DFT results

## Nb6RhAu [Pm-3]
r2SCAN results
electron-phonon coupling strength λ: 1.038
electron mean free path at room temperature: 1.604 nm

## ZnN6 [P21/c], +1.5% uniaxial strain along [010]
rVV10 results
strain energy per atom: 0.219 meV per atom
uniaxial stress σ (positive in tension): 0.357 GPa

## HfZr3Ga4 [Cm]
optB88-vdW results
DOS within ~0.2 eV of E_F: 0.604 states/eV per atom

## Ca2RuIrGaSi [Pmm2]
LAK results
DOS within ~0.2 eV of E_F: 0.259 states/eV per atom

## YAu2Si2 [I4/mmm], lattice fixed to that of YCu2Si2
PET-OMat-S (machine-learned potential) results
remark: without LO-TO splitting
top zone-centre optical mode: 626 cm^-1

## NaAsS2 [R-3m]
PET-OMat-S (machine-learned potential) results
remark: without LO-TO splitting
top zone-centre optical mode: 277 cm^-1

## HfZrMoTe6 [P3m1]
rev-vdW-DF2 results
DOS within ~0.2 eV of E_F: 0.430 states/eV per atom

## NaInSe2 [P-3m1]
AFQMC results
cohesive energy E_c: 3.220 eV per atom

## Ba2Sr2P2O [I4/mmm], +2% biaxial strain in the (001) plane, other dimensions held
SevenNet-0+D3(BJ) (machine-learned potential) results
minimum optical phonon frequency ω_min at the Γ point (imaginary modes negative): 45.40 cm^-1

## EuSnSeTe [R-3m]
PBEsol results
remark: without LO-TO splitting
top zone-centre optical mode: 144 cm^-1

## LaAuIn2Si [Imm2]
WC results
DOS within ~0.2 eV of E_F: 0.303 states/eV per atom

## CsRb2As [Fm-3m]
SG4 results
conduction-band effective mass: 0.12 m_0

## CuFe2IO6 [R3]
HISS results
calculated band gap: 3.27 eV

## η-Ti3N2 [R-3m], under an applied pressure of 15 GPa
HSE12 results
calculated band gap: 0.00 eV

## Ta4Mo [R-3m]
EAM (force field) results
minimum optical phonon frequency ω_min at the Γ point (imaginary modes negative): 112.2 cm^-1

## Mo2TaNbC4 [Pmm2]
PBEsol results
minimum optical phonon frequency ω_min at the Γ point (imaginary modes negative): 68.50 cm^-1

## SbNO [Cc]
HSE06 results
remark: without LO-TO splitting
top zone-centre optical mode: 928 cm^-1

## ZrCoZn [Cmcm]
PBEsol results
Debye temperature (elastic): 397.4 K

## GaAl3N3As [Pm]
PET-OMAD-S (machine-learned potential) results
volume per atom: 13.2 Å^3/atom

## LaPdGe2Si [I4mm]
HSE06 results
bulk modulus K: 104 GPa

## Ba2AuO2Br [R-3m]
PET-OMAD-S (machine-learned potential) results
minimum optical phonon frequency ω_min at the Γ point (imaginary modes negative): 38.50 cm^-1
average κ_L at room temperature: 2.115 W/m-K
300 K lattice thermal conductivity (LTC) transverse to the c axis: 2.305 W/m-K
κ_L along the c axis at room temperature: 1.734 W/m-K
Tr(κ_L)/3 at room temperature with zero isotopic mass variance: 2.121 W/m-K

## PtSnTe3S [P3m1], -0.5% uniaxial strain parallel to [11-20]
rVV10 results
remark: without LO-TO splitting
top zone-centre optical mode: 209 cm^-1

## Ti6Ga2O [P-3m1]
PBEsol results
minimum optical phonon frequency ω_min at the Γ point (imaginary modes negative): 62.41 cm^-1

## CdHgS2 [I-42d], +1% isotropic strain within the (100) plane
PBEsol results
volume per atom: 25.1 Å^3/atom